Calculated properties

cubic BaO₃Os, neutral V_Ba, 35-atom cell | r²SCAN | mean outward NN displacement Δr around the defect 0.059 angstrom | maximum host-atom displacement 0.062 angstrom
double perovskite Ba₂CoO₆Re, neutral Co_Re, 40-atom cell | r²SCAN (remark: not the ground state) | mean outward NN displacement Δr around the defect 0.221 angstrom | maximum host-atom displacement 0.221 angstrom
Ge6SSe3Te2 (space group P3m1), neutral Ge vacancy (site 6 of 6), 36-atom cell | r²SCAN | mean outward NN displacement Δr around the defect -0.001 angstrom | maximum host-atom displacement 0.378 angstrom
Ru₃Si₂Ta₂ (space group R3m, #160), neutral Si_Ru (site 1 of 3), 28-atom cell | r²SCAN | mean outward NN displacement Δr around the defect -0.011 angstrom | maximum host-atom displacement 0.196 angstrom
C₃Mo₅W (space group Cm, #8), neutral V_W, 36-atom cell | r²SCAN | mean outward NN displacement Δr around the defect -0.042 angstrom | maximum host-atom displacement 0.080 angstrom
Hf₂Se₁₀TaZr₂ (space group P3̄m1, #164), neutral Ta_Zr, 45-atom cell | r²SCAN+D3(BJ) | mean outward NN displacement Δr around the defect -0.066 angstrom | maximum host-atom displacement 0.072 angstrom
Ge₂SiSn (space group Pm, #6), neutral Ge_Sn (next to 3 Ge and 1 Sn), 32-atom cell | r²SCAN | mean outward NN displacement Δr around the defect -0.131 angstrom | maximum host-atom displacement 0.133 angstrom
CuPt₈ (space group I4/mmm, #139), neutral Cu_Pt (next to 2 Cu and 10 Pt), 27-atom cell | r²SCAN | mean outward NN displacement Δr around the defect -0.032 angstrom | maximum host-atom displacement 0.054 angstrom
Al₇AsP₆ (space group R3m, #160), neutral V_Al (site 7 of 7), 56-atom cell | r²SCAN | mean outward NN displacement Δr around the defect 0.050 angstrom | maximum host-atom displacement 0.074 angstrom
Nb₁₃W₃ (space group Amm2, #38), neutral V_Nb (site 6 of 7), 32-atom cell | r²SCAN | mean outward NN displacement Δr around the defect -0.104 angstrom | maximum host-atom displacement 0.136 angstrom
NbO₁₀VW₂ (space group P4mm, #99), neutral Vac_O (next to 1 Nb), 28-atom cell | r²SCAN | mean outward NN displacement Δr around the defect 0.215 angstrom | maximum host-atom displacement 0.215 angstrom
Sr2Zn3InAl4 (space group P-4m2), neutral Al vacancy (site 3 of 3), 30-atom cell | r²SCAN | mean outward NN displacement Δr around the defect -0.054 angstrom | maximum host-atom displacement 0.375 angstrom
AlN₂Sc (space group R3m, #160), neutral V_N (next to 3 Al and 1 Sc), 32-atom cell | r²SCAN | mean outward NN displacement Δr around the defect 0.035 angstrom | maximum host-atom displacement 0.068 angstrom
sigma-dinickel diphosphate, neutral V_O (site 1 of 4), 44-atom cell | r²SCAN (remark: not the ground state) | mean outward NN displacement Δr around the defect -0.395 angstrom | maximum host-atom displacement 0.395 angstrom
Ga₃S₄ (space group I4₁/amd, #141), neutral V_S, 28-atom cell | GGA-PBEsol | mean outward NN displacement Δr around the defect -0.359 angstrom | maximum host-atom displacement 1.194 angstrom
CaGa₃Zn (space group I4̄m2, #119), neutral Ca_Zn, 25-atom cell | r²SCAN | mean outward NN displacement Δr around the defect 0.202 angstrom | maximum host-atom displacement 0.214 angstrom
Ga₆N₅P (space group R3, #146), neutral V_Ga (site 1 of 4), 24-atom cell | r²SCAN (remark: doubtful: the result may have an error that comes from the set-up or the analysis) | mean outward NN displacement Δr around the defect -0.239 angstrom
Au₃In₄La (space group P4/mmm, #123), neutral V_In, 32-atom cell | r²SCAN | mean outward NN displacement Δr around the defect 0.037 angstrom | maximum host-atom displacement 0.126 angstrom
MnNi₅P (space group P4/mmm, #123), neutral P_Mn, 28-atom cell | r²SCAN | mean outward NN displacement Δr around the defect -0.050 angstrom | maximum host-atom displacement 0.089 angstrom
Mg₂ScSn (space group P4/mmm, #123), neutral Sc_Sn, 32-atom cell | r²SCAN | mean outward NN displacement Δr around the defect 0.003 angstrom | maximum host-atom displacement 0.048 angstrom
HfN₂Zn (space group I4̄2d, #122), neutral Zn_Hf, 32-atom cell | r²SCAN | mean outward NN displacement Δr around the defect -0.007 angstrom | maximum host-atom displacement 0.077 angstrom
MgO₃Zn₂ (space group Pmn2₁, #31), neutral Zn_Mg, 48-atom cell | r²SCAN | mean outward NN displacement Δr around the defect 0.012 angstrom | maximum host-atom displacement 0.024 angstrom
AcFeH₆Na (space group P3m1, #156), neutral V_H (site 2 of 2), 27-atom cell | r²SCAN (remark: doubtful) | mean outward NN displacement Δr around the defect 0.046 angstrom | maximum host-atom displacement 0.083 angstrom
GaSiSr (space group I4₁md, #109), neutral V_Sr, 30-atom cell | r²SCAN | mean outward NN displacement Δr around the defect -0.244 angstrom | maximum host-atom displacement 0.630 angstrom
MgO₂V (space group C2/m, #12), neutral Vac_V, 32-atom cell | r²SCAN | mean outward NN displacement Δr around the defect 0.090 angstrom | maximum host-atom displacement 0.122 angstrom
Al₄CuNbRu₄ (space group Amm2, #38), neutral V_Al (next to 2 Cu and 6 Ru), 40-atom cell | r²SCAN | mean outward NN displacement Δr around the defect -0.011 angstrom | maximum host-atom displacement 0.099 angstrom
Au₄Ga₃Sn₃ (space group P3m1, #156), neutral V_Au (site 4 of 4), 40-atom cell | r²SCAN | mean outward NN displacement Δr around the defect -0.145 angstrom | maximum host-atom displacement 0.523 angstrom
Al₃Ga₅Sb₈ (space group Cmm2, #35), neutral Al_Ga (site 1 of 4), 32-atom cell | r²SCAN | mean outward NN displacement Δr around the defect 0.010 angstrom | maximum host-atom displacement 0.011 angstrom
AlAsInP (space group Pmm2, #25), neutral V_Al (next to 4 As), 32-atom cell | r²SCAN | mean outward NN displacement Δr around the defect -0.055 angstrom | maximum host-atom displacement 0.188 angstrom
AuCoO₂ (space group P6₃/mmc, #194), neutral V_Co, 32-atom cell | r²SCAN | mean outward NN displacement Δr around the defect 0.117 angstrom | maximum host-atom displacement 0.127 angstrom
NO₂Zr₆ (space group Pnnm, #58), neutral V_N, 36-atom cell | r²SCAN | mean outward NN displacement Δr around the defect 0.052 angstrom | maximum host-atom displacement 0.080 angstrom
Al₈Cu₂IrRu (space group C222, #21), neutral V_Cu (next to 8 Al and 2 Ru), 36-atom cell | r²SCAN | mean outward NN displacement Δr around the defect -0.053 angstrom | maximum host-atom displacement 0.078 angstrom